Simulation summary

[r2SCAN] TlInMo2O8 [P-3m1]: total (electronic + ionic) dielectric constant = 9.5
[PBEsol] In4NPAs2 [R3m], ε_[1-100] = +1%, uniaxial: electronic DOS in a window of about ±0.2 eV centered on the Fermi energy = 0.097 states/eV per atom, strain energy = 0.463 meV per atom, applied uniaxial stress (σ > 0 for tension) = 0.644 GPa
[PBEsol] MgZr2Ta [Cmmm]: lowest zone-center optical phonon frequency (negative if imaginary) = 17.43 cm-1
[PET-OMAD-S (machine-learned potential)] Be2ZnHgS4 [P-42m], -1% biaxial strain in the (001) plane: atomic volume = 17.6 Å³ per atom
[HSE06] Sr4As2HBr [R-3m]: calculated E_gap = 2.14 eV
[PBEsol] CaCu2P4 [I4/mmm]: incompressibility = 92 GPa
[HSE06] Hf3Pt2 [P-3m1]: calculated E_gap = 0.00 eV
[vdW-DF] HfFeIrIn [F-43m]: electronic DOS in a window of about ±0.2 eV centered on the Fermi energy = 0.317 states/eV per atom, average Fermi velocity = 2.188 10⁵ m/s
[r2SCAN] RuCuGaAl [F-43m], with the lattice vectors of RuPdGaAl: calculated E_gap = 0.00 eV
[PBEsol] ordered Cd0.25Mg0.25Zn0.5Te [I-4]: lowest zone-center optical phonon frequency (negative if imaginary) = 45.02 cm-1, mean high-frequency relative permittivity = 7.990, directionally averaged lattice thermal conductivity κL at 300 K = 6.496 W/m·K, lattice contribution to the thermal conductivity normal to the c axis at 300 K = 6.664 W/m·K, lattice contribution to the c-axis thermal conductivity at 300 K = 6.161 W/m·K, average lattice thermal conductivity of the isotopically pure crystal at 300 K = 6.625 W/m·K
[HSE06] KPbTlBr6 [P312] (remark: doubtful): directionally averaged hole effective mass (harmonic mean) = 4.182 m_e
[r2SCAN] ordered Ga0.6Al0.4P0.4Sb0.6 [R3m], with the lattice vectors of Ga3Al2P2As3: average nearest-neighbor distance = 2.369 Å, mean bond length between the Sb site and its 4 nearest neighbours = 2.487 Å